Calculated properties

formula & case & theory & remark & result \\
\hline
Cl substituting for Cu at the (211) twin boundary in θ-CuAl2 & one solute atom per 0.74 nm² & RPBE & not checked against measurements & change in ideal work of separation per segregant atom, Rice-Wang thermodynamic model, segregant at its most favourable site on either fracture surface (negative if embrittling) -3.31 eV \\
grain-boundary Cl in fcc Cu, S11 (113)[1-10] symmetric tilt boundary & solute concentration at the boundary of 1 atom/0.85 nm² & GGA-PBEsol & only its sign in r2SCAN was checked against measurements & free-surface minus interface segregation energy per solute atom (Rice-Wang, negative = embrittling), with the solute at its as-cleaved surface site -3.09 eV \\
rutile TiO₂ with 2 Al_Ti and 1 V_O per 8-f.u. cell & lowest arrangement found, (110) film strained 50% of the way to the lattice of IrO2, space group Cm, the ideal rutile cell's axes a ≤ b, single domain at 0 K and fixed strain & r2SCAN+rVV10 with PBEsol's Born charges and ε∞ & this method missed its lab check; undoped rutile TiO2 comes out much too soft & avg. static dielectric constant κ 50.7; total (electronic + ionic) out-of-plane dielectric constant 32.7; static dielectric constant ε_0 in the a direction 32.6; ε_b(0) 32.6; static permittivity parallel to the c axis 87.0 \\
H₂O₂ + Ge(OH)(GeH₃)₂(SiH₃) → H₂O + Ge(OH)(GeH₃)₂(OSiH₃) (in water) & in pure water, 1 M undissociated molecules, continuum solvation only & r2SCAN-D4/SMD//B3LYP-D4 & checked against only a few measurements & free-energy change ΔG from reactants to products at 25 °C -434.5 kJ/mol \\
H-covered 4H-SiC(0001) & reaction SiH3(g) + H* → SiH4(g) (abstraction by a radical) at a surface Si atom, 0.98 nm² simulation cell & RPBE//r2SCAN+rVV10 & not checked against measurements & adsorption energy of the reactant before it reacts (negative values mean binding) 0.06 eV; net reaction energy including product desorption, from separated reactants to separated products -0.17 eV; E(adsorbed products) − E(separated reactants), before desorption -0.12 eV; desorption energy of the gas-phase product -0.05 eV \\
(0001) surface of β-Si₃N₄ with NH₂ and NH coverages of 6.0 and 6.0 nm⁻² & Ga atom (in C4H10Ga; bonded to 2 C, and to 2 N of the surface) of the adsorbed product of the step N-H* + GaEt3 → N-GaEt2* + C2H6, θ = 0.67 nm⁻² & r2SCAN ΔSCF on r2SCAN+rVV10 geometries & its lab check passed, but had no case like this; its calibration, in a metal, may not carry over; the product may have lower forms & Ga 2p3/2 binding energy (referenced to the vacuum level of the adsorbate-free surface, calibrated to one measured line) 1120.32 eV \\
aqueous [Ni(SO₃)(H₂O)₅] complex & octahedral, triplet, ligand bound by 1 O; ligand, in any protonation state: sulfite & ωB97M-V/SMD//B3LYP-D4 with no outer waters & - & HOMO eigenvalue -8.483 eV; lowest virtual orbital energy ε_L (possibly a diffuse state) 0.610 eV; continuum solvation energy -258.8 kJ/mol; magnitude of the dipole moment 20.17 D \\
nitrogen-on-oxygen substitutional defect in amorphous indium-gallium-zinc oxide (In:Ga:Zn molar ratio of 2:1:2) & - & HISS & a learned potential made the glass; not checked against measurements, and a related check on crystals missed & standard deviation of the (+1/-1) charge transition level over sites 0.30 eV; standard deviation of ε(+1/-1) − E_VBM across sites 0.32 eV \\
CCCC(a) → 2 C2(a) step on a tetragonal MoSi₂(112) slab with Si termination & - & rev-vdW-DF2 & not checked against measurements & reaction energy for separately adsorbed reactants and products 1.04 eV \\
cyclo[C(CH₃)(SiCl)CHCHCHCH](ad) → CH3C5H4(ad) + SiCl(ad) on PtSi(011) (Si-terminated, axes b < a < c) & - & rev-vdW-DF2 & this method missed its lab check; the surface itself rearranges; no saddle, as the path falls straight to the products & barrier along the proposed path, relative to the adsorbed reactant 0.69 eV \\
gas-phase addition Nb((CH3)3CN)(N(CH3)2)3 + H2 → NbH((CH3)3CNH)(N(CH3)2)3 & - & ωB97X-D3(BJ) & - & net charge on the Nb atom in reactant 1 by Hirshfeld partitioning 0.78 e; H-H bond length (reacting bond, second reactant) 0.76 Å; second-reactant H–H Mayer bond order for the bond that reacts 1.00 \\
low-density amorphous InGaZnO₄ (5.24 g/cm³) & Ga atom (neighbours O at 1.83, 1.84, 1.92 and 1.96 Å; nearest metal Zn at 3.12 Å; 1.78 Å from the defect) at an O vacancy (charge +2; the missing O was bonded to 2 Ga and 1 Zn; nearest metals Ga at 1.8 Å, Ga at 2.0 Å, Zn at 2.3 Å, Zn at 3.0 Å and Zn at 3.7 Å) & LAK on r2SCAN geometries & such values missed their lab check; a learned potential made the glass; includes a lasting rearrangement of the glass; the sign means little, as η is near 1 & C_Q (e²qQ/h) of ⁷¹Ga 16.5 MHz; quadrupolar asymmetry parameter η_Q 0.99 \\
H on the O site at the 180° domain boundary on the (21-30) plane in wurtzite ZnO & kinked IDB*, kink spacing 2½ cells, migrating by kink motion, charge state +1, one defect per 89 Å² of wall & r2SCAN+rVV10 & - & shortest bond length of H at its most favourable position at the domain wall 1.84 Å; Bader partial charge of the hydrogen atom at its most favorable site at the domain wall -0.48 e; shortest bond length of H in the energetically favoured domain 1.94 Å; q_Bader(H) in the preferred domain -0.50 e \\
second transition state in the aqueous cleavage of the Si-N bond of Si(OH)3-NHSi(OH)3 (a cluster model of silicon nitride) by F⁻ & 3 further explicit waters, etchant at 1 mol/L, associative path; at this point: H transfer & B3LYP-D4/C-PCM & - & Si–N_LG distance (LG: leaving group) 1.916 Å; magnitude of the imaginary frequency ν‡ 1023 cm-1 \\
gas-phase reaction ZrCp2Br2 → ZrCp2Br + Br & - & a collision-limit estimate on ωB97M(2)//PBE0-D3(BJ) & not checked against measurements & log10(k∞,max/s⁻¹) at 200 °C -23.0; log10(k∞,max/s⁻¹) at 300 °C -16.0; log10(k∞,max/s⁻¹) at 400 °C -11.1 \\
wurtzite AlN with Zn on 16.7% of the cation sites and Ge on 16.7% of the cation sites & stress-free, one quasi-random Al32Zn8Ge8N48 cell & HSE & the same calculation in r2SCAN+rVV10 missed its lab check & square of the thickness-mode electromechanical coupling factor k_t 3.7 % \\
interstitial oxygen just below the silicon-terminated (111) surface of C54-phase TiSi₂ & axes a < b < c, 1.5 O atoms/nm², most stable site 2.15 to 4.3 Å deep & rev-vdW-DF2 & the clean surface is partly reconstructed & vertical position of O above the clean surface's outermost atoms -3.36 Å; nearest-neighbor O–Si distance 1.80 Å; nearest-neighbor O–Ti distance 2.02 Å; Bader net atomic charge Q(O) -1.59 e \\
perovskite SrTiO3 with 1 La for Sr and 1 Li for Sr in 8 formula units & lowest arrangement found, stress-free, space group Amm2 & r2SCAN+rVV10 & not checked against measurements & effective number of neighbours coordinating lithium 5; largest deviation of Li from its ideal lattice site 0.95 Å; ⟨La–X⟩ bond length 2.641 Å; minimum first-shell bond length R_min of La 2.556 Å; effective number of neighbours coordinating lanthanum 10.5; largest deviation of La from its ideal lattice site 0.15 Å \\
gaseous RhBr3 & - & ωB97M(2)//PBE0-D3(BJ) & a ground state's spin is unsure & energy of the triplet above the singlet 14.8 kJ/mol; energy of the quintet relative to the singlet 43.6 kJ/mol \\
an isolated pair of neutral Xe and La atoms & lowest electronic state found & scalar-relativistic r2SCAN & - & energy of the HOMO with the atoms 1.4 Å apart -3.07 eV; energy of the HOMO with the atoms 1.5 Å apart -2.91 eV; energy of the HOMO with the atoms 1.6 Å apart -3.10 eV; energy of the HOMO with the atoms 1.8 Å apart -3.01 eV; energy of the HOMO with the atoms 2 Å apart -2.70 eV; energy of the HOMO with the atoms 2.2 Å apart -2.67 eV \\
CHNH₂(ads) → NH₂(ads) + CH(ads) on Mo(110) & - & harmonic transition-state theory on r2SCAN+rVV10//rev-vdW-DF2 & the same calculation in rev-vdW-DF2 missed its lab check on barriers & log10 of the forward rate coefficient in s⁻¹ at 200 °C 7.2; log10 of the forward rate coefficient in s⁻¹ at 300 °C 8.3; log10 of the forward rate coefficient in s⁻¹ at 400 °C 9.1; log10 of the reverse rate constant in s⁻¹ at 300 °C, per site at unit coverages -5.4 \\
initially clean TiN(100) with 2.8 nm⁻² N exchanged for O & in-plane supercell area: 0.71 nm2 & r2SCAN+rVV10 & - & Bader charge state (average net charge) of newly added O attached to 5 Ti -1.45 e; mean O-Ti bond length for added O bonded to 5 Ti 2.209 Å \\
Ta((CH₃)₃CN)(N(CH₃)₂)3 + N₂H₄ → Ta((CH₃)₃CNH)(N(CH₃)₂)3(NH₂NH) addition channel in the gas phase & - & ωB97X-D3(BJ) & - & Δ‡S at 298 K and 1 bar (singlet PES, referenced to separated reactants) -172.2 J/(mol K); change in zero-point energy on going from the free reactants to the singlet transition state -6.8 kJ/mol \\
(1,5-cyclooctadiene)dimethylplatinum adsorbed on hydroxylated α-Al2O3(0001), with 15.3 bridging OH per nm² & molecular adsorption, coverage 0.73 nm⁻² & rev-vdW-DF2//r2SCAN+rVV10 & not checked against measurements & adsorption energy (negative if bound) -0.77 eV \\
H-terminated Si₀.₅Ge₀.₅(100)-(2×1) (one H per dimer atom) & C atom (in C3H7O2; bonded to H, 2 O and C) of reacted EtCOOH (turned into C3H7O2 (with H from the slab, on Si)), θ = 0.82 nm⁻² & PBEsol ΔSCF on r2SCAN+rVV10 geometries & not checked against measurements; one random arrangement of the alloy; other products may be lower & core-level C 1s binding-energy shift (relative to C bonded to 2 O and C in gaseous EtCOOH) -2.52 eV \\
amorphous In-Ga-Zn oxide (In:Ga:Zn = 3:1:1) & In atom (bonded to 5 O; 2.63 Å from the defect) at interstitial H (charge +1; as a hydroxyl; nearest metals Ga at 2.6 Å, In at 2.6 Å, In at 2.6 Å, In at 3.0 Å and Zn at 3.2 Å) & LAK on r2SCAN geometries & such values missed their lab check, which had only other elements; a learned potential made the glass & C_Q(¹¹⁵In) 241 MHz \\
an SnS-type monolayer of GeSe in its polar form & doped by two symmetric gates, carriers at 300 K, atoms held fixed & PBEsol with spin-orbit coupling & not checked against measurements; rough if the carriers fill a light pocket & Fermi energy minus valence-band-edge energy at a sheet hole density of 10×10¹³ cm⁻² -459 meV; Fermi energy minus valence-band-edge energy at a sheet hole density of 3×10¹³ cm⁻² -215 meV; Fermi energy minus valence-band-edge energy at a sheet hole density of 1×10¹³ cm⁻² -112 meV; Fermi energy minus conduction-band-edge energy for a 2D electron concentration of 1×10¹³ cm⁻² 44 meV; Fermi energy minus conduction-band-edge energy for a 2D electron concentration of 3×10¹³ cm⁻² 127 meV \\
gas-phase ion-pair dissociation e⁻ + H₂NO → NH₂⁺ + O⁻ + e⁻ & - & CCSD(T)//ωB97X-D3(BJ) & not checked against measurements & thermochemical onset at 0 K 13.43 eV \\
TiO₂ (rutile) & (100) film clamped to the lattice of RuO2, space group Pnn2 & GGA-PBEsol & not checked against measurements & wavenumber of the lowest-lying optic mode at the Brillouin-zone centre (24-atom cell, no LO–TO splitting) 72 cm-1; frequency of the hardest optical Γ mode in the 24-atom cell with no LO-TO correction 824 cm-1 \\
clean ruthenium (0001) surface & reaction RuCp2 → C10H9Ru* + H* (by C-H scission; RuCp2 = bis(cyclopentadienyl)ruthenium) at a full inhibitor layer of ethanol (bound by EtOH → C2H5O* + ½ H2; 5.7 per nm²), less one molecule per cell,, 1.57 nm² periodic slab model & r2SCAN+rVV10 & not checked against measurements; the inhibitors move aside, over an unknown barrier & reaction energy before product desorption, relative to the separated reactants -0.41 eV \\
gaseous tBuI & name: tert-butyl iodide & r2SCAN-D4//ωB97X-D3(BJ) & - & first adiabatic ionization energy 8.67 eV \\
wurtzite gallium nitride & F at an interstitial site (Fᵢ), lowest-energy configuration for each charge state & DD-r2SCAN & not checked against measurements & defect relaxation volume in charge state -1 at E_F = E_VBM 8.2 Å³; relaxation volume ΔV_rel of the -1 charge state, Fermi energy at the conduction band edge 2.1 Å³; change in formation energy per unit tensile biaxial strain in the (001) plane for charge state -1 with the Fermi level at the valence band maximum -130 meV/%; slope of defect formation energy vs. tensile strain, uniaxial stress along [100], charge -1, Fermi level at the valence band edge -44 meV/% \\